crystal, case, functional, remark, net spin within the atom's Voronoi cell [electrons]
Si, "Oᵢ–Pt_Si, charge -1, spin 1/2, about Cs symmetry, nucleus: Si with 1 Pt at 2.29 Å and 3 Si at 2.32 to 2.40 Å, 2.29 Å from the atom with the most spin", r2SCAN on HSE06 geometries, sensitive to the k-mesh, 0.021